We ran PET-OMat-S (machine-learned potential) on the (112̄0) surface of YAuGe [P6₃mc] (4.4 Å film) and found that its surface energy is 1.1 J/m².